{"formula": "Li", "sg": "Im-3m", "case": "partner: sapphire(0001), face: (1 1 0)", "xc": "r2SCAN", "work of adhesion to sapphire(0001) by r2SCAN [J/m²]": 1.89, "wetting ratio with sapphire(0001) by r2SCAN": 1.88, "energy of the interface with sapphire(0001) by r2SCAN [J/m²]": 0.49}
{"formula": "HfTiRu2", "sg": "P4/mmm", "xc": "r2SCAN", "work of adhesion to sapphire(0001) by r2SCAN [J/m²]": 2.40}
{"formula": "Li2ThPt2", "sg": "R-3m", "xc": "r2SCAN", "work of adhesion to sapphire(0001) by r2SCAN [J/m²]": 1.72, "energy of the interface with sapphire(0001) by r2SCAN [J/m²]": 0.97, "wetting ratio with sapphire(0001) by r2SCAN": 1.07}
{"formula": "Rh3Ir", "sg": "I4/mmm", "xc": "r2SCAN", "work of adhesion to sapphire(0001) by r2SCAN [J/m²]": 1.47, "energy of the interface with sapphire(0001) by r2SCAN [J/m²]": 2.77, "wetting ratio with sapphire(0001) by r2SCAN": 0.31}
{"formula": "Cu3SnTe4", "sg": "I-42m", "case": "partner: sapphire(0001), face: (1 1 2)", "xc": "r2SCAN", "work of adhesion to sapphire(0001) by r2SCAN [J/m²]": 0.18}
{"formula": "Rh3Pt", "sg": "I4/mmm", "xc": "r2SCAN", "work of adhesion to sapphire(0001) by r2SCAN [J/m²]": 1.34, "energy of the interface with sapphire(0001) by r2SCAN [J/m²]": 2.64, "wetting ratio with sapphire(0001) by r2SCAN": 0.32}
{"formula": "Y2MgNi16", "sg": "R3m", "xc": "r2SCAN", "work of adhesion to sapphire(0001) by r2SCAN [J/m²]": 1.84, "wetting ratio with sapphire(0001) by r2SCAN": 0.46}